1. Mg2InMoO6 [P1]: hybrid DFT (HSE06) sizes of the largest moments within atomic spheres (Mo) 0.49 μB
2. LiBaAcO3 [Cmcm]: r2SCAN shifted to the HSE06 gap onset of direct absorption at 1 per μm 4.93 eV, calculated onset above band gap 0.65 eV, onset of direct absorption at 10 per μm 5.72 eV, direct absorption at 589 nm 0.00 per μm, efficiency of an ideal solar cell 0.5 μm thick by direct absorption 0.0 %
3. InCdAu4Y2 [P4/mmm]: DFT (r2SCAN) resistivity times mean free path along worst axis 11.6 ×10⁻¹⁶ Ω m²
4. CaB2C2 [P4/mbm]: DFT (r2SCAN) nearest neighbours (B–C) 1.52 Å, nearest neighbours (Ca–C) 2.74 Å